DFT results

Crystal & Space group & Case & Theory & Result \\
\hline
TiNiCuAl & P$\bar{6}$m2 & - & LDA (VWN) & density of electronic states g(E) within roughly 0.2 eV on either side of the Fermi level 0.652 states/eV per atom \\
In$_5$N$_2$PAs$_2$ & R3m & +0.8% biaxial strain in the (0001) plane & r²SCAN & density of electronic states g(E) within roughly 0.2 eV on either side of the Fermi level 0.077 states/eV per atom; strain energy E$_s$ 1.222 meV atom⁻¹; mean biaxial stress (tension positive) 1.060 GPa \\